Calculated properties

hybrid DFT (HSE06) gives In2Se [C2/m] a near-Fermi-level density of states (DOS, window half-width ≈ 0.2 eV) of 0.130 states/eV per atom. hybrid DFT (HSE06) predicts that a (10-10) film of BaCa3Pd (about 14 Å thick (on the ordered crystal's own axes), with Sr for the outermost Ba) has a near-Fermi-level density of states (DOS, window half-width ≈ 0.2 eV) of 0.632 states/eV per atom. DFT (r2SCAN) gives a thin film exposing the (101) face of Ti4PtZn (film thickness ~9 Å) a near-Fermi-level density of states (DOS, window half-width ≈ 0.2 eV) of 0.936 states/eV per atom. DFT (PBEsol) predicts that the (10-10) surface of Pd3In [P63/mmc] (9.8 Å film) (remark: doubtful) has a near-Fermi-level density of states (DOS, window half-width ≈ 0.2 eV) of 0.785 states/eV per atom. MS1 predicts that SrScP [P4/nmm, no. 129] has a near-Fermi-level density of states (DOS, window half-width ≈ 0.2 eV) of 0.708 states/eV per atom. DFT (r2SCAN) gives Sc3Hf2N4 [C2/m, no. 12] a near-Fermi-level density of states (DOS, window half-width ≈ 0.2 eV) of 0.306 states/eV per atom. DFT (r2SCAN) predicts that Sc3Pd2Zn(110) [P4/mmm, no. 123] (4.7 Å thick layer) (remark: doubtful) has a near-Fermi-level density of states (DOS, window half-width ≈ 0.2 eV) of 0.812 states/eV per atom. DFT (PBEsol) predicts that the (110) surface of MgRh3In2 [P4/mmm] (6.7 Å film) has a near-Fermi-level density of states (DOS, window half-width ≈ 0.2 eV) of 0.667 states/eV per atom. r2SCAN+rVV10 predicts that MgLaPd2Al(100) [P4/nmm, no. 129] (6.4 Å thick layer) has a near-Fermi-level density of states (DOS, window half-width ≈ 0.2 eV) of 0.653 states/eV per atom. SOGGA gives NbRu3(100) [I4/mmm, no. 139] (3.8 Å thick layer) a near-Fermi-level density of states (DOS, window half-width ≈ 0.2 eV) of 1.729 states/eV per atom. optB88-vdW gives HfB(100) [Cmcm, no. 63] (10.5 Å thick layer) a near-Fermi-level density of states (DOS, window half-width ≈ 0.2 eV) of 0.452 states/eV per atom. DFT (r2SCAN) gives a thin film exposing the (0001) face of Au2In3 (thickness of about 13 Å, with substitution of the outermost In by Pd) a near-Fermi-level density of states (DOS, window half-width ≈ 0.2 eV) of 0.336 states/eV per atom. vdW-DF3-opt2 predicts that NbCoGe(100) [Pnma, no. 62] (9.4 Å thick layer) has a near-Fermi-level density of states (DOS, window half-width ≈ 0.2 eV) of 0.601 states/eV per atom. vdW-DF2 predicts that PtAu2(11-20) [P-3m1, no. 164] (5.7 Å thick layer) has a near-Fermi-level density of states (DOS, window half-width ≈ 0.2 eV) of 0.555 states/eV per atom. DFT (r2SCAN) predicts that Ni2Cu4Al(11-20) [R3m, no. 160] (5.1 Å thick layer) has a near-Fermi-level density of states (DOS, window half-width ≈ 0.2 eV) of 0.588 states/eV per atom, a spin polarization P close to the Fermi level of -26.14 % and a highest spin magnetic moment among all atomic sites of 0.819 μB. r2SCAN+D3(BJ) gives CuAs2Se [P3m1] a near-Fermi-level density of states (DOS, window half-width ≈ 0.2 eV) of 0.391 states/eV per atom and a Fermi-surface average of vF of 5.618 10⁵ m/s.